polar Pca2_1 Hf$_{0.5}$Zr$_{0.5}$O$_2$(001) slab between the Ta faces of two TaN(111) electrodes shorted together, 8 cation planes thick, ordered alloy, rock-salt TaN strained to fit the film, abrupt single-domain model, polarization counted from cubic fluorite, with 1/2 O removed for each outermost cation at its top interface, polarized toward the top interface, at the interface that the polarization points toward by r2SCAN+rVV10 (remark: not checked against measurements; an electrode reconstructed; the film reconstructed here) -> areal density of contacts from the film's Hf to the electrode's Ta 13.9 per nm², shortest length of contacts from the film's Hf to the electrode's Ta 2.89 Å, mean length of contacts from the film's Hf to the electrode's Ta 3.20 Å
isolated slab with 6 metal-atom layers built from bulk ferroelectric Pca21 HfO$_2$ in the (001) orientation, polar axis c, each side gains 3 H$_2$O for every 26 Å² cell, face names follow the film's polarization when cut by LDA on r2SCAN+rVV10 geometries (remark: not checked against measurements; the film left that phase as it relaxed, and what it became depends on the search; some molecules are loosely bound and turn easily; sensitive to the arrangement of H) -> vacuum level at the polarization's positive face minus that at its negative face 0.88 eV
H in-diffusion at the ferromagnetic Ni(111) surface, 7 H per cell (14.7 nm⁻²), the most weakly adsorbed one diffusing from its most stable surface site to the most stable site within 2.15 Å depth while the others stay on the surface, no tunneling by RPBE + harmonic transition-state theory on rescaled rev-vdW-DF2 geometries and vibrations (remark: not checked against measurements; the saddle leads to a state with another adatom moved) -> log10 of the rate constant in s⁻¹ (200 °C) 6.0, log10 of the rate constant in s⁻¹ (300 °C) 7.3, log10 of the rate constant in s⁻¹ (400 °C) 8.2
amorphous InGaZnO_x (In/Ga/Zn molar ratio 3/2/1), O atom (bonded to 2 In, 1 Ga and 1 Zn; 2.88 Å from the defect) at an O vacancy with one H 2.3 Å away (charge -1; as H on metal; the missing O was bonded to 2 In and 2 Ga; the metals nearest to the vacant site are In at 1.8 Å, Ga at 2.2 Å, In at 2.4 Å, Ga at 2.4 Å and In at 2.8 Å) by HSE06 on r2SCAN geometries (remark: such values missed their lab check; a learned potential made the glass; metals trap two of the electrons, and in HSE06 such forms are almost never as stable as charge +1) -> quadrupole coupling C_Q of ¹⁷O 2.78 MHz
CH$_3$OH* → CH$_3$O* + H* step on an Rh(111) slab with 2.5 Me-amd per nm² already adsorbed, 1.57 nm² cell, Me-amd: N,N'-dimethylacetamidinate by rev-vdW-DF2 (remark: not checked against measurements) -> reaction energy (each species adsorbed separately) -0.01 eV
polar orthorhombic (Pca21) Hf$_{0.5}$Zr$_{0.5}$O$_2$ with Ga on 3.12% of the cation sites and P on 3.12% of the cation sites, fully relaxed at zero stress, one Hf$_{15}$Zr$_{15}$GaPO$_{64}$ special quasirandom structure, uniform switching path that exchanges the polar and spacer layers by PBEsol (remark: the same calculation in r2SCAN+rVV10 missed its lab check; another path to the same state is lower; real films switch at far lower fields) -> intrinsic coercive field from the path's steepest slope (forward) 20.5 MV/cm, intrinsic coercive field from the path's steepest slope (backward) 20.0 MV/cm
H interstitial in low-density amorphous InGaZnO$_4$ (5.53 g/cm³), per-site values, averaged by HSE06 + transition-state theory with r2SCAN prefactors (remark: a learned potential made the glass; not checked against measurements; in r2SCAN it would probably ionise first at some sites) -> log10 of the lowest-barrier hop's rate per second (charge -1, H moves among the metals, at 100 °C) 1.6, log10 of the lowest-barrier hop's rate per second (charge -1, H moves among the metals, at 250 °C) 4.9, log10 of the lowest-barrier hop's rate per second (charge -1, H moves among the metals, at 400 °C) 6.7
gallium mononitride [P6$_3$mc, #186], N knock-on, wurtzite phase, primary knock-on atom with 4 Ga nearest neighbors, 192-atom simulation cell, T = 0 K, initial velocity along [0.11 0.08 -0.19 -1], 10° from the vector to a nearest neighbor, aimed 0.3 Å wide of the Ga atom 1.9 Å ahead, one 32.6 eV recoil event by r2SCAN molecular dynamics -> potential energy over the perfect crystal's (at 293.44 fs) 19.21 eV, potential energy over the perfect crystal's (at 437.3 fs) 15.01 eV, potential energy over the perfect crystal's (at 658.34 fs) 12.47 eV
single W adatom on Cu(111) with Pb in a quarter of its top layer by transition-state theory on PBEsol with r2SCAN+rVV10's prefactor (remark: not checked against measurements; the adatom is metastable, as it's lower once it enters or rearranges the surface; functionals disagree on its spin; the added element's arrangement is assumed) -> rate per path of hopping in the easiest direction (25 °C) 0.00096 s⁻¹, rate per path of hopping in the easiest direction (100 °C) 1.2 s⁻¹, rate per path of hopping in the easiest direction (250 °C) 4100 s⁻¹, rate per path of hopping in the easiest direction (400 °C) 380000 s⁻¹
adsorbate-free cubic-phase TaN(100) with structural distortion, C atom (bonded to 3 H and C; one of 4 alike) of intact adsorbed Hf(NEtMe)4, θ = 0.65 nm⁻² by PBEsol ΔSCF on r2SCAN+rVV10 geometries (remark: its lab check passed, but had no case like this; the thin slab distorts; the surface is metastable, as it has a lower form; the slab is probably too thin, so it may be 0.4 eV off; the hole is probably overscreened in this small cell; a charge-transfer final state, so the main line may lie higher) -> core-level C 1s binding energy (from the Fermi level, calibrated to one measured line) 286.38 eV
cubic Y2O3 [Ia-3], Al on Y's site next to Si on Y's site, charge +1, on the Y site with 6 O at 2.28 Å and the Y site with 6 O at 2.25 to 2.33 Å, atom: O with 1 Si at 1.66 Å and 2 Y at 2.42 to 2.47 Å, 1.7 Å from the defect by PBEsol ΔSCF on r2SCAN geometries (remark: such values missed their lab check) -> core-level O 1s binding-energy shift (relative to the perfect crystal) 0.70 eV
amorphous HfO$_2$/amorphous SiO$_2$ heterostructure, added O atom (bonded to 4 Hf at 2.02 to 2.59 Å; 2.8 Å into the amorphous HfO2 from the interface) at interstitial O (charge -2; 2.8 Å into the amorphous HfO2 from the interface) in a stack by r2SCAN ΔSCF on HSE06 geometries (remark: atoms' shifts narrowly missed their lab check; one small model of the interface; includes a wider rearrangement of the stack; atoms move off their sites) -> core-level O 1s binding-energy shift (relative to the mean line inside the amorphous HfO2 without the defect) -1.02 eV
an extra C atom in amorphous W64B20N16, in one cell, at the highest saddle of the easiest endless path, with nearby atoms B 1.68, W 2.02, W 2.08, W 2.22, W 2.35 Å away by r²SCAN (remark: a learned potential made the glass; no mode is imaginary here, as the unstable one also moves the host) -> vibrational frequency of C in the fixed host (lowest of three modes) 103 cm⁻¹, vibrational frequency of C in the fixed host (middle of three modes) 464 cm⁻¹, vibrational frequency of C in the fixed host (highest of three modes) 764 cm⁻¹
monoclinic zirconium(IV) oxide [P2$_1$/c, #14], complex formed by Ca substituting for Zr and an O vacancy (Ca$_{Zr}$–V$_{O}$), charge +1, spin 1/2, on the O site with 3 Zr at a mean 2.09 Å, about C1 symmetry, nucleus: O with 2 Zr at 2.15 to 2.25 Å and 1 Ca at 2.27 Å, with the most spin by HSE06 (remark: this charge is never the stable one) -> isotropic ¹⁷O hyperfine coupling a -45.0 MHz, axial ¹⁷O hyperfine coupling b (A∥ = a + 2b) -123 MHz, quadrupole coupling eQVzz/h of ¹⁷O -14.7 MHz, field-gradient asymmetry η 0.05, net spin on the atom (in its Voronoi cell) 0.836 electrons, net s spin on the atom (in its PAW sphere) 0.012 electrons
tetragonal lead(II) titanate, Ca substituting for Pb (Ca$_{Pb}$) by DD-RSH-CAM -> only stable charge 0.00 e
gaseous Fe(cod), name: (1,5-cyclooctadiene)iron by G0W0@ωB97X-D3(BJ)//ωB97X-D3(BJ) (remark: not checked against measurements; spin-contaminated) -> binding energy of occupied level 13 (counted from the highest, with levels of like energy grouped) 11.8 eV, binding energy of occupied level 14 (counted from the highest, with levels of like energy grouped) 11.8 eV, binding energy of occupied level 15 (counted from the highest, with levels of like energy grouped) 12.1 eV, binding energy of occupied level 16 (counted from the highest, with levels of like energy grouped) 12.5 eV, binding energy of occupied level 17 (counted from the highest, with levels of like energy grouped) 12.5 eV, binding energy of occupied level 18 (counted from the highest, with levels of like energy grouped) 13.4 eV